First-principles data

α-cristobalite SiO2(101) with 4.9 Si-H per nm², recoil ejection of Si from the surface, kick along the outward normal to the Si atom, which has 4 Si-O bonds to the surface and lies 2.36 Å below the highest atom, 1.63 nm² cell at 0 K, one trajectory after a recoil of 30.41 eV, the departing fragment being the kicked atoms with any ligands that hung on them, less any that have broken away by r²SCAN molecular dynamics => rise of the departing fragment (at 37.11 fs) 3.56 Å, rise of the departing fragment (at 46.88 fs) 4.03 Å, rise of the departing fragment (at 60.88 fs) 4.50 Å, rise of the departing fragment (at 97.14 fs) 5.02 Å, rise of the departing fragment (at 127.14 fs) 5.51 Å